Computed values

With HSE06, we obtain for the lanthanum copper selenide LaCuSe2 (P2_1/c) a calculated Eg of 1.7 eV.